First-principles data

Formula; Symmetry; Case; Theory; Result
Nb2Mn3Au; P6_3/mmc, #194; -; DFT (PBEsol); lowest q = 0 optical phonon frequency ν_opt (minus sign if imaginary) 60.74 cm⁻¹
NbS2H; R3m, #160; -; HSE06+D3(BJ); lowest q = 0 optical phonon frequency ν_opt (minus sign if imaginary) 273.1 cm⁻¹
Cd2Pb4I11Br; Pm, #6; -; rVV10; lowest q = 0 optical phonon frequency ν_opt (minus sign if imaginary) 13.97 cm⁻¹
Sn2Mg2SeTe3; R-3m, #166; -; PET-OMAD-S (machine-learned potential); lowest q = 0 optical phonon frequency ν_opt (minus sign if imaginary) 52.21 cm⁻¹
C13H10N4S5; C2, #5; under 2 GPa; rVV10; lowest q = 0 optical phonon frequency ν_opt (minus sign if imaginary) -34.17 cm⁻¹
WRu4; I4/m, #87; -; DFT (PBEsol); lowest q = 0 optical phonon frequency ν_opt (minus sign if imaginary) 133.9 cm⁻¹
Pd4Pt3; Imm2, #44; -; PET-OMat-S (machine-learned potential); lowest q = 0 optical phonon frequency ν_opt (minus sign if imaginary) 38.90 cm⁻¹
RuCuO3; R-3, #148; -; PET-OMat-S (machine-learned potential); lowest q = 0 optical phonon frequency ν_opt (minus sign if imaginary) 62.91 cm⁻¹
Co4Pd3Ni2; C2/m, #12; -; PET-OMat-S (machine-learned potential); lowest q = 0 optical phonon frequency ν_opt (minus sign if imaginary) 120.8 cm⁻¹
SrCaAu4Sn4; P4mm; -; PET-OMat-S (machine-learned potential); lowest q = 0 optical phonon frequency ν_opt (minus sign if imaginary) -26.46 cm⁻¹
NaSrGeNbO6; F-43m, #216; -; DFT (PBEsol); "lowest q = 0 optical phonon frequency ν_opt (minus sign if imaginary) -73.78 cm⁻¹; orientationally averaged electronic relative permittivity εr,∞ 4.791; long-wavelength index of refraction (isotropic average) 2.189; Δn (ne − no) 0.000"
Fe3CoPtNi7; Pmmm, #47; -; EAM (force field); lowest q = 0 optical phonon frequency ν_opt (minus sign if imaginary) 87.25 cm⁻¹
Nb2TaMo; Fm-3m, #225; -; DFT (PBEsol); lowest q = 0 optical phonon frequency ν_opt (minus sign if imaginary) 170.6 cm⁻¹
V3Mo13; Amm2, #38; -; DFT (PBEsol); lowest q = 0 optical phonon frequency ν_opt (minus sign if imaginary) 118.2 cm⁻¹
KRbCd2Rh2Cl12; C2, #5; -; PET-OMat-S (machine-learned potential); lowest q = 0 optical phonon frequency ν_opt (minus sign if imaginary) 18.15 cm⁻¹
Ir4ZnGa3; P4/mmm, #123; -; PET-MAD-S 1.6 (machine-learned potential); lowest q = 0 optical phonon frequency ν_opt (minus sign if imaginary) 86.66 cm⁻¹
WRu3NiSi5; P4mm, #99; -; MACE-MPA-0 (machine-learned potential); lowest q = 0 optical phonon frequency ν_opt (minus sign if imaginary) 54.20 cm⁻¹
Cs3TaO4; I-42m, #121; -; MACE-MPA-0 (machine-learned potential); lowest q = 0 optical phonon frequency ν_opt (minus sign if imaginary) 30.61 cm⁻¹
Mg2Co3Ga; R-3m, #166; -; DFT (PBEsol); lowest q = 0 optical phonon frequency ν_opt (minus sign if imaginary) 145.7 cm⁻¹
Ca8Te3SeCl8; C2/m, #12; -; SevenNet-0 (machine-learned potential); lowest q = 0 optical phonon frequency ν_opt (minus sign if imaginary) -62.76 cm⁻¹
Rb2Cd2PBi; P4mm, #99; -; PET-MAD-S 1.6 (machine-learned potential); lowest q = 0 optical phonon frequency ν_opt (minus sign if imaginary) 52.30 cm⁻¹
CdAl4P4Te; R3m, #160; -; PET-OMat-S (machine-learned potential); lowest q = 0 optical phonon frequency ν_opt (minus sign if imaginary) 30.50 cm⁻¹
NaAg2InCl6; R3, #146; -; MACE-MPA-0 (machine-learned potential); lowest q = 0 optical phonon frequency ν_opt (minus sign if imaginary) 29.44 cm⁻¹
Hf4Si2CN; P-3m1, #164; -; MACE-MPA-0 (machine-learned potential); lowest q = 0 optical phonon frequency ν_opt (minus sign if imaginary) 60.29 cm⁻¹
BaBi2HfO6; R3, #146; -; MACE-MPA-0+D3(BJ) (machine-learned potential); lowest q = 0 optical phonon frequency ν_opt (minus sign if imaginary) 80.02 cm⁻¹
rhombohedral S; R-3; -; DFT-LDA; lowest q = 0 optical phonon frequency ν_opt (minus sign if imaginary) 121.4 cm⁻¹
Zr2MnIr2CoAl2; P-4m2; -; MACE-MPA-0 (machine-learned potential); lowest q = 0 optical phonon frequency ν_opt (minus sign if imaginary) 92.36 cm⁻¹
CsNaO8BrCl; R3m, #160; -; MACE-MPA-0+D3(BJ) (machine-learned potential); lowest q = 0 optical phonon frequency ν_opt (minus sign if imaginary) 51.01 cm⁻¹
Rh2Pt2Ni3Al7; P4/mmm, #123; -; DFT (PBEsol); lowest q = 0 optical phonon frequency ν_opt (minus sign if imaginary) 45.36 cm⁻¹
NaLi2AcSb2; P-3m1; -; DFT (PBEsol); lowest q = 0 optical phonon frequency ν_opt (minus sign if imaginary) 78.33 cm⁻¹
SnReS4; C2/m, #12; -; rVV10; lowest q = 0 optical phonon frequency ν_opt (minus sign if imaginary) -75.33 cm⁻¹
TaRhAl5; P4/mmm; -; SOGGA; lowest q = 0 optical phonon frequency ν_opt (minus sign if imaginary) 127.2 cm⁻¹